Calculated properties

Within HSE06, MoO₃·2H₂O (P2₁) is found to have a calculated smallest direct gap of 3.58 eV.

HfGeSi (Cmcm) (compare: mixture) was studied in PBEsol, where its V0 (PBEsol) equals 16.67 Å3/atom and its energy of formation ΔEf (GGA-PBEsol) equals -0.611 eV per atom.

Na2Ba3Te2F4 (I4/mmm) was studied in HSE06, where its calculated VBM–CBM gap equals 3.60 eV.

KSr₂Cu₂Br₂ (P6̄m2) was studied in PBEsol, where its bulk resistivity at room temperature equals 23.2 μΩ·cm.

NaZn₂GaO₄ (Pmn2₁) was studied in r2SCAN, where its maximum eigenvalue of the hole effective-mass tensor equals 3.14 m0, its splitting between the top two valence bands at the VBM equals 0.03 eV, its minimum CB to CB+1 separation ΔE_min around the CBM equals 3.86 eV and its minimum VB1–VB2 splitting over states near the VBM equals 0.01 eV.

Within r2SCAN+rVV10, ThWN3 (Pm-3m) is found to have a mass per unit volume of 12.20 g/cm^3, a signed distance to the hull of all other phases (positive above) of 84 meV atom⁻¹, a cohesion energy of 7.12 eV per atom and a N(EF) of 0.214 per eV per atom.

BaInO3 (Pm-3m) was studied in r2SCAN, where its net magnetic moment μ equals 0.20 Bohr magnetons per atom.

CsBaF3 (Cmcm) was studied in r2SCAN, where its net magnetic moment μ equals 0.00 Bohr magnetons per atom.

Within r2SCAN, B2 YCu is found to have a transparency bandwidth above the lowest plasmon energy of 0.03 eV, a width of the spectral range with hyperbolic behavior of 0.00 eV, a C* of 6, a CIE L* of 68, a colour coordinate a* of 2 and a CIELAB b* of 5.

In(SH)S (R3m) was studied in r2SCAN, where its static k value equals 9.8.

Within r2SCAN, KNaRhH₅ (Pmm2) is found to have a calculated smallest direct gap of 1.33 eV.

Within r2SCAN, GeTaN₃ (Cc) is found to have an E_f of -0.51 eV per atom.

Within HSE06, Na4Al3Si3O12I (P-43n) is found to have a calculated VBM–CBM gap of 5.47 eV.

Within the Wannier-Mott model (on r2SCAN's masses and permittivity), Hg₃AsSe₄I (P6₃mc) is found to have an effective Bohr radius of the Mott-Wannier exciton of 31.8 angstrom and an excitonic binding energy EB from the Mott–Wannier model of 0.026 eV.

Within r2SCAN+rVV10, BaCd₂As₂ (P6₃/mmc) is found to have a net magnetic moment μ of 0.00 Bohr magnetons per atom.

La₃Te₂S₂ (I2₁3) was studied in r2SCAN+rVV10, where its E_f equals -2.07 eV per atom.